We ran SevenNet-0 (machine-learned potential) on disodium dimolybdate in P-1, no. 2 (remark: without LO-TO splitting) and found that its top optical phonon is 935 cm⁻¹.
We ran PET-OMAD-S+D3(BJ) (machine-learned potential) on C2H8IN in C2/m, no. 12 (at 3 GPa) (remark: doubtful: it relaxed to a cell whose proportions differ from the given one's by over 8%; without LO-TO splitting) and found that its top optical phonon is 3048 cm⁻¹.
We ran MACE-MPA-0 (machine-learned potential) on TiV2Cr in Fm-3m, no. 225 (remark: without LO-TO splitting) and found that its top optical phonon is 235 cm⁻¹.
We ran PET-OMat-S+D3(BJ) (machine-learned potential) on ZrPt2S2Se4 in Cm, no. 8 (remark: without LO-TO splitting) and found that its top optical phonon is 355 cm⁻¹.
We ran MACE-MPA-0 (machine-learned potential) on Co2NiPtAl4 in Pmm2, no. 25 (remark: without LO-TO splitting) and found that its top optical phonon is 356 cm⁻¹.
We ran PET-OMAD-S (machine-learned potential) on Ga2Al2BP5 in R3m, no. 160 (remark: without LO-TO splitting) and found that its top optical phonon is 710 cm⁻¹.
We ran MACE-MPA-0 (machine-learned potential) on V5CrRu4 in P4/mmm, no. 123 (remark: without LO-TO splitting) and found that its top optical phonon is 302 cm⁻¹.
We ran r²SCAN on LaNiRuGe2 in I-4m2, no. 119 (remark: without LO-TO splitting) and found that its top optical phonon is 276 cm⁻¹.
We ran GGA-PBEsol on Ti2InSi in P4/mmm, no. 123 (remark: without LO-TO splitting) and found that its top optical phonon is 370 cm⁻¹.
When TiSiC2 in P-4m2, no. 115 is calculated with GGA-PBEsol (remark: without LO-TO splitting), the top optical phonon is 760 cm⁻¹.
We ran PET-MAD-S 1.6 (machine-learned potential) on ordered Cs0.75Rb0.25Cl in Im-3m, no. 229 (remark: without LO-TO splitting) and found that its top optical phonon is 128 cm⁻¹.
We ran PET-OMAD-S (machine-learned potential) on Ba2In in P-62m, no. 189 (remark: without LO-TO splitting) and found that its top optical phonon is 98 cm⁻¹.
When Cd5ZnS2Te4 in Cm, no. 8 is calculated with Stillinger-Weber (force field) (remark: without LO-TO splitting), the top optical phonon is 396 cm⁻¹.
When Ga6NPAs4 in Pm, no. 6 is calculated with MACE-MPA-0 (machine-learned potential) (remark: without LO-TO splitting), the top optical phonon is 457 cm⁻¹.
We ran MACE-MPA-0 (machine-learned potential) on Hg2SiTe4 in I-42m, no. 121 (remark: without LO-TO splitting) and found that its top optical phonon is 321 cm⁻¹.
When BaAgAsS4 in I-4, no. 82 is calculated with SevenNet-0 (machine-learned potential) (remark: without LO-TO splitting), the top optical phonon is 373 cm⁻¹.